A surface Zn atom (bonded to 3 S, and to N of the adsorbate; 0.2 Å below the adsorbate-free surface's top heavy atom) beside intact adsorbed pyridine on bare zinc-blende ZnS(110) (coverage = 0.82/nm2) was studied in r2SCAN ΔSCF on r2SCAN+rVV10 geometries (remark: its lab check passed, but had no case like this; its calibration, in a metal, may not carry over), where its core-level Zn 2p3/2 binding energy (from the vacuum level of the adsorbate-free surface, calibrated to one measured line) equals 1027.04 eV.